Computed values

With HISS, we obtain for the C_O-P_Si complex in alpha-quartz silica (net spin moment: 0 μB for charge +3, 1 μB for charge +2) (remark: one charge is never the lowest (negative U); the pair isn't bound at some charges; an unsure charge correction; one vibration describes it poorly; such values missed their lab check) a Huang Rhys factor (charge +3, from the geometry of charge +2) of 99, an effective phonon energy (charge +3, along the +3/+2 configuration coordinate) of 17 meV, a Huang Rhys factor (charge +2, from the geometry of charge +3) of 56, an effective phonon energy (charge +2, along the +3/+2 configuration coordinate) of 49 meV and an emission width at 0 K (electron capture at charge +3) of 0.53 eV.